CuInTe2 in I-42d, Sc substituting for Cu, 1 in 8 by r2SCAN+D3(BJ)-ATM (remark: doubtful: the moment doesn't fit the electron count, so bands are partly filled on this k-mesh) → net spin magnetic moment per cell 0.501 μ_B, maximum atom-resolved spin moment 0.224 μ_B
SnMnFe2N in No. 123 by GGA-PBEsol (remark: doubtful) → B_0 187 GPa
ilmenite-type zinc metagermanate, Ni at the Ge position, 1 in every 8 substituted by RS-DDH → calculated widest DOS gap near the Fermi level E_F 4.069 eV, calculated E_gap (HOMO-LUMO) 4.069 eV
LaCsSTe in No. 160, neutral vacancy on the Te sublattice, 28 atoms per supercell by GGA-PBEsol (remark: doubtful: the moment doesn't fit the electron count, so bands are partly filled on this k-mesh) → net spin magnetic moment per cell 1.386 μ_B, maximum atom-resolved spin moment 0.069 μ_B
Bi2SrLi4(10-10) in No. 166, 6.9-Å-thick slab by HSE12 → WF 3.24 eV
AlVTa in No. 74, neutral antisite Ta on the vanadium sublattice, 36 atoms per supercell by GGA-PBEsol → DOS within ~0.4 eV of E_F 0.808 states/eV per atom
ZnHg3Cd2S6 in No. 156, neutral vacancy on the Hg sublattice (site 2 of 3), supercell size: 48 atoms, reference: pure elements by r²SCAN (remark: doubtful) → E_f 2.63 eV
barium metatantalate in No. 162 by GAM → directionally averaged hole effective mass (harmonic mean) 1.156 m_0
Pt14RhCr in No. 123, neutral vacancy on the Pt sublattice (site 1 of 5), 32 atoms per supercell by GGA-PBEsol → DOS within ~0.4 eV of E_F 1.387 states/eV per atom, spin polarization near E_F 13.25 %, maximum atom-resolved spin moment 2.353 μ_B
Al4Sc3YN8 in No. 8, neutral vacancy on the Sc sublattice (site 2 of 3), 64 atoms per supercell by r²SCAN → calculated widest DOS gap near the Fermi level E_F 1.585 eV, calculated E_gap (HOMO-LUMO) 0.000 eV
Bi2S3O12 in No. 15, Sb at the Bi position, 1 in every 4 substituted by HSE → calculated widest DOS gap near the Fermi level E_F 5.649 eV, calculated E_gap (HOMO-LUMO) 5.649 eV
Al2Mo2Ti in No. 127 by GGA-PBEsol → second-order elastic constant C33 307.4 GPa, second-order elastic constant C44 126.4 GPa, Poisson's ratio (Hill) 0.245, longitudinal sound velocity v_l (polycrystalline) 7.084 km s⁻¹, transverse elastic wave velocity in the polycrystal 4.117 km s⁻¹, Debye temperature (elastic) 548.5 K
InIr8 in No. 139, Ni at the Ir position (next to 2 In and 10 Ir), 1 in every 24 substituted by r²SCAN → substitutional energy -0.14 eV
Sn6Pb6S8Te3Se in No. 8 by HISS+SOC (remark: doubtful: it includes the strain energy of another functional's geometry) → mixing enthalpy with respect to P3m1 Pb3Sn3S4Se2 and P3m1 Pb3Sn3S4Te2 2.808 meV per atom
MgY3C in Pm-3m, neutral Mg vacancy, 40-atom cell, from the pure elements by r²SCAN → E_f 1.50 eV
cadmium(II) selenide in No. 59 by HSE → unit-cell edge length a 4.366 Å, lattice parameter b 13.42 Å, unit-cell parameter c 6.492 Å, crystal density 5.013 g/cm3, average distance from each atom to its closest neighbor 2.646 Å, shortest interatomic distance d_min 2.635 Å [observed: CdSe (wurtzite, P63mc): density = 5.6738 g/cm³ (298 K, X-ray density)]